Computed values

r²SCAN run on MgPt (P2_13) finished: density = 11.36 g/cm³, energy above competing phases = 162 meV/atom, cohesive energy = 4.45 eV/atom, states at Fermi level = 0.38 per eV per atom
r²SCAN run on Na2PdCl4 (P4/m) (remark: without LO-TO splitting) finished: highest zone-center phonon frequency = 333 cm-1